According to r²SCAN, Sc3FePd2 (P4/mmm) has a magnon bandwidth of 708 meV, a spin wave stiffness of 1820 meV Å² and an exchange stiffness of 8.5 pJ/m.

According to r²SCAN, Sc12Co6Ru (Im-3) has a magnon bandwidth of 353 meV.

At the r²SCAN level, Ba2NiPaO6 (Fm-3m) shows a magnon bandwidth of 395 meV, a spin wave stiffness of 2120 meV Å² and an exchange stiffness of 5.8 pJ/m.

At the r²SCAN level, Ti4Mn3Au (P4/mmm) shows a magnon bandwidth of 521 meV, a spin wave stiffness of 1570 meV Å² and an exchange stiffness of 8.7 pJ/m.

At the r²SCAN level, Sc12Co6In (Im-3) shows a magnon bandwidth of 302 meV.

According to r²SCAN, Ca5Sn3 (I4/mcm) has a magnon bandwidth of 226 meV, a spin wave stiffness of 752 meV Å² and an exchange stiffness of 0.74 pJ/m.

According to r²SCAN, Zr5Fe6Al (Immm) has a magnon bandwidth of 803 meV, a spin wave stiffness of 939 meV Å² and an exchange stiffness of 15 pJ/m.

According to r²SCAN, ZrTiFe2 (P4/mmm) has a magnon bandwidth of 573 meV.

At the r²SCAN level, CaMg14MnO16 (Pmmm) shows a magnon bandwidth of 16 meV and a slowest magnon speed of 0.29 km/s.

At the r²SCAN level, CaTi2O4 (Pnma) shows a magnon bandwidth of 246 meV and a slowest magnon speed of 6.3 km/s.

At the r²SCAN level, CaSc3Fe (Pm-3m) shows a magnon bandwidth of 334 meV.

According to r²SCAN, Sc2Mg2Fe (I4/mmm) has a magnon bandwidth of 691 meV, a fastest magnon speed of 42 km/s and a slowest magnon speed of 31 km/s.

At the r²SCAN level, Sc3FeZn2 (P4/mmm) shows a magnon bandwidth of 475 meV.